Simulation summary

Within r²SCAN, LaRu2B2 [Fddd, no. 70] is found to have a highest Γ-point phonon frequency without LO–TO splitting of 728 cm-1, a wavenumber of the softest optical phonon of 80 cm-1 and a vibrational frequency of lanthanum moving in phase with its own copies of 102 cm-1.